Simulation summary

monoclinic Ga2O3, O(i)–Hf(Ga) complex, charge 0, spin 1/2, on the Ga site with 6 O at a mean 2.00 Å, about C1 symmetry by DD-PBE0 on HSE06 geometries (remark: this charge is never the stable one) -> total gallium spin population -0.02 electrons, total hafnium spin population -0.01 electrons, total oxygen spin population 1.03 electrons
m-ZrO2, N(O)–Ga(Zr) complex, charge -1, spin 1/2, on the O site with 3 Zr at a mean 2.09 Å, about C1 symmetry by r²SCAN on HSE06 geometries (remark: this charge is never the stable one) -> total gallium spin population -0.01 electrons, total nitrogen spin population 0.88 electrons, total oxygen spin population 0.14 electrons, total zirconium spin population -0.01 electrons
diamond-cubic Ge in Fd-3m, Ga on Ge's site next to a vacancy of Ge, at the measured lattice, charge -2, spin 1/2, about Cs symmetry by r²SCAN on HSE06 geometries (remark: probably depends on the cell's size; sensitive to the k-mesh) -> total gallium spin population 0.00 electrons, total germanium spin population 1.00 electrons
cubic GaP, P(Ga), charge -1, spin 1/2, about C3v symmetry by DD-PBE0 on HSE06 geometries -> total gallium spin population 0.16 electrons, total phosphorus spin population 0.84 electrons
α-GaN, Hg(Ga), charge +1, spin 1, about Cs symmetry by DD-PBE0 on HSE06 geometries -> total gallium spin population -0.03 electrons, total mercury spin population 0.15 electrons, total nitrogen spin population 1.88 electrons
InGaZnO4 (indium gallium zinc oxide) in P2/m, Re(Ga), Ga and Zn ordered in rows, charge +2, spin 1, about Cs symmetry by PBEsol on HSE06 geometries -> total gallium spin population 0.02 electrons, total indium spin population 0.03 electrons, total oxygen spin population 0.63 electrons, total rhenium spin population 1.30 electrons, total zinc spin population 0.02 electrons
HfZrO4 (hafnium zirconium oxide) in Pc, Y(Hf)–Ga(Hf) complex, polar orthorhombic phase, Hf and Zr in alternate (001) planes, charge -1, spin 1/2, about C1 symmetry by hybrid DFT (HSE06) (remark: a lower, rearranged state exists) -> total gallium spin population -0.01 electrons, total hafnium spin population 0.00 electrons, total oxygen spin population 1.03 electrons, total yttrium spin population 0.00 electrons, total zirconium spin population -0.01 electrons